Simulation summary

Crystal, Space group, Case, Method, Remark, Result
Cs2Li4O3, I4/mmm, (001) surface, band alignment in G0W0 (on r2SCAN's bands), -, ionisation energy by G0W0 at the most stable face 2.83 eV; electron affinity by G0W0 -1.30 eV
Na2BeI4, I-42m, (101) surface, band alignment in G0W0 (on r2SCAN's bands), -, ionisation energy by G0W0 at the most stable face 8.50 eV; electron affinity by G0W0 at the most stable face 2.01 eV
KAlOS, Cmce, (010) surface, band alignment in G0W0 (on r2SCAN's bands), -, ionisation energy by G0W0 at the most stable face 5.78 eV; electron affinity by G0W0 0.01 eV
Sn3GeS8, P2/m, (001) surface, band alignment in G0W0 (on r2SCAN's bands), -, ionisation energy by G0W0 at the most stable face 7.64 eV; electron affinity by G0W0 5.33 eV
Ge4Se7F2, C2221, (010) surface, band alignment in G0W0 (on r2SCAN's bands), -, ionisation energy by G0W0 at the most stable face 8.31 eV; electron affinity by G0W0 5.29 eV
strontium metasilicate, P212121, (001) surface, band alignment in G0W0 (on r2SCAN's bands), -, ionisation energy by G0W0 at the most stable face 7.96 eV; electron affinity by G0W0 at the most stable face 0.00 eV
K2AlICl4, Pbcm, (110) surface, band alignment in G0W0 (on r2SCAN's bands), about 0.8 eV more on a face of like energy, ionisation energy by G0W0 at the most stable face 7.06 eV; electron affinity by G0W0 at the most stable face 0.95 eV
β-lead monoxide, -, (100) surface, band alignment in G0W0 (on r2SCAN's bands), -, ionisation energy by G0W0 at the most stable face 5.71 eV; electron affinity by G0W0 2.51 eV
Ba4HfTi3O12, I4mm, (310) surface, band alignment in G0W0 (on r2SCAN's bands), from the mean of two faces 0.7 eV apart; a learned potential puts a cut that couldn't be used 0.15 J/m² lower; the crystal distorts in a learned potential, ionisation energy by G0W0 at the most stable face 6.43 eV; electron affinity by G0W0 2.56 eV
Na2Sr7O8, P-3m1, (0001) surface, band alignment in G0W0 (on r2SCAN's bands), -, ionisation energy by G0W0 at the most stable face 3.98 eV; electron affinity by G0W0 -1.22 eV
BiIn3S6, C2/m, (001) surface, band alignment in G0W0 (on r2SCAN's bands), -, ionisation energy by G0W0 at the most stable face 7.12 eV; electron affinity by G0W0 5.19 eV
Hf3SiO8, P-43m, (111) surface, band alignment in G0W0 (on r2SCAN's bands), from the mean of two faces 1.1 eV apart, ionisation energy by G0W0 at the most stable face 8.99 eV; electron affinity by G0W0 at the most stable face 2.39 eV
Cs12HfSiTe2F16, R-3m, (0001) surface, band alignment in G0W0 (on r2SCAN's bands), about 0.9 eV less on a face of like energy; the crystal distorts in a learned potential, ionisation energy by G0W0 at the most stable face 4.96 eV; electron affinity by G0W0 0.08 eV
Sr2AlHF6, Pnma, (010) surface, band alignment in G0W0 (on r2SCAN's bands), -, ionisation energy by G0W0 at the most stable face 8.12 eV; electron affinity by G0W0 at the most stable face -0.36 eV
Li2(NH3)2AsH, C2, (001) surface, band alignment in G0W0 (on r2SCAN's bands), -, ionisation energy by G0W0 at the most stable face 4.09 eV; electron affinity by G0W0 0.39 eV
AlGeH3CO3, R-3, (0001) surface, band alignment in G0W0 (on r2SCAN's bands), -, ionisation energy by G0W0 at the most stable face 8.03 eV; electron affinity by G0W0 at the most stable face 0.42 eV
PbSn4O10, P42/mnm, (110) surface, band alignment in G0W0 (on r2SCAN's bands), -, ionisation energy by G0W0 at the most stable face 9.26 eV; electron affinity by G0W0 6.83 eV
Li4Ba6Mg2NF17, Cmmm, (010) surface, "G₀W₀@r2SCAN, with the vacuum from r2SCAN", -, ionisation energy by G0W0 at the most stable face 4.32 eV; electron affinity by G0W0 0.13 eV
RbNa2In(PO4)2, P-3, (01-11) surface, band alignment in G0W0 (on r2SCAN's bands), about 1.2 eV more on a face of like energy; a learned potential puts a cut that couldn't be used 0.08 J/m² lower, ionisation energy by G0W0 at the most stable face 7.65 eV; electron affinity by G0W0 at the most stable face 0.37 eV
Cs3K3Ba4Ta2O12, Cm, (010) surface, band alignment in G0W0 (on r2SCAN's bands), a learned potential puts a cut that couldn't be used 0.27 J/m² lower, ionisation energy by G0W0 at the most stable face 3.51 eV; electron affinity by G0W0 -1.10 eV
Sr3Hf2O7, Ccce, (010) surface, band alignment in G0W0 (on r2SCAN's bands), the crystal distorts in a learned potential, ionisation energy by G0W0 at the most stable face 5.64 eV; electron affinity by G0W0 at the most stable face -0.68 eV
strontium peroxide, I4/mmm, (001) surface, band alignment in G0W0 (on r2SCAN's bands), -, ionisation energy by G0W0 at the most stable face 6.77 eV; electron affinity by G0W0 at the most stable face 0.86 eV
Rb4CaY2HfO8, Cmce, (001) surface, band alignment in G0W0 (on r2SCAN's bands), -, ionisation energy by G0W0 at the most stable face 2.82 eV; electron affinity by G0W0 -3.25 eV
Ac2SiO4Te, Pbcm, (010) surface, band alignment in G0W0 (on r2SCAN's bands), -, ionisation energy by G0W0 at the most stable face 6.07 eV; electron affinity by G0W0 1.87 eV